{"compound": "gaseous MnI(CO)⁺", "system": "cation of: carbonyliodomanganese", "method": "ωB97M-V//ωB97X-D3(BJ)", "ground-state spin multiplicity": 6}
{"compound": "hexagonal lanthana", "space_group": "P-3m1", "system": "Sc atom occupying a La lattice site, in its lowest form at each charge", "method": "DD-r2SCAN", "remark": "the supercell may bias an open shell's anisotropy; unreliable, as a carrier is only weakly bound; not checked against measurements", "lowest principal value of the elastic dipole (positive if it expands the crystal) (charge -1, Fermi level at the valence band top) [eV]": -5.0, "middle principal value of the elastic dipole (positive if it expands the crystal) (charge -1, Fermi level at the valence band top) [eV]": -3.5, "highest principal value of the elastic dipole (positive if it expands the crystal) (charge -1, Fermi level at the valence band top) [eV]": -2.0}
{"compound": "single gas-phase pair of neutral He and Li atoms", "system": "lowest electronic state found, head-on collision, by centre-of-mass energy", "method": "scalar-relativistic MP2", "remark": "not checked against measurements", "distance of closest approach (at 1000 eV) [Å]": 0.0641}
{"compound": "substitutional chlorine impurity (Cl_O) in amorphous In-Ga-Zn-O of composition In:Ga:Zn = 10:1:1", "system": "at an O site originally bonded to In at 2.08 Å, Zn at 2.09 Å, In at 2.11 Å, In at 2.52 Å", "method": "HSE", "remark": "a learned potential made the glass; not checked against measurements; one site in one model; may include the glass's own relaxation; includes a lasting rearrangement of the glass", "transition level below conduction band (+1/-1) [eV]": -1.52}